According to GGA-PBEsol, Ge15Pb (space group P3m1) has a formation enthalpy of 0.08 eV atom⁻¹.
According to LDA, Pb2Zn2S3Se (space group P3m1) has a reciprocal of the direction-averaged inverse hole effective mass of 0.720 m_e.
According to AM05, TlGaSeTe (space group P4/mbm) has an electron band mass of 0.41 m_e.
At the GFN1-xTB (tight binding) level, β-Si3N4 (space group P63/m) (-1.6% uniaxial strain along [0001]) shows a reciprocal of the direction-averaged inverse hole effective mass of 1.744 m_e, a strain energy per atom of 3.016 meV per atom and a uniaxial tensile stress (negative in compression) of -5.355 GPa.
At the r²SCAN level, ordered InAs0.5Sb0.5 (space group P-4m2) (at p = 4.5 GPa) (remark: without LO-TO splitting) shows a highest-frequency Γ mode without LO–TO splitting of 223 cm-1.
According to r2SCAN+D3(BJ), Cd2MgO4Sn (space group Amm2) has a reciprocal of the direction-averaged inverse hole effective mass of 0.693 m_e.
At the GGA-PBE level, Ir2PdRuSi8 (space group P2/m) (at p = 2.5 GPa) shows a volume of 15.4 Å³/atom.
At the r2SCAN+rVV10 level, cubic ZrO2 (space group Fm-3m) shows a bulk modulus of 262 GPa. Measurements on ZrO2 (cubic, Fm-3m) find a bulk modulus of 239 GPa (film, nanostructure, nanocrystalline, 5-10 nm grains, stabilizer-free, derived from indentation, nanoindentation).
At the r²SCAN level, BGaP2 (space group R3m) shows a volume of 15.8 Å³/atom.
According to r²SCAN, Fe2ReSi (space group Fm-3m) (with the lattice vectors of MnFe2Si) has a computed band gap of 0.00 eV.
At the GGA-PBE level, Si3TiV4 (space group I4/mcm) (biaxially strained by -1.2% in the (001) plane) shows a strain energy per atom of 5.339 meV per atom and a mean in-plane stress σ_∥ (positive = tensile) of -4.974 GPa.
According to GGA-PBEsol, MoS8TaV2 (space group P-6m2) (biaxially strained by +2.25% in the (0001) plane) has an electronic density of states near the Fermi level (within about 0.4 eV) of 0.420 states/eV per atom, a spin polarisation in the vicinity of the Fermi level of -19.74 % and a largest atomic spin magnetic moment of 0.972 μB.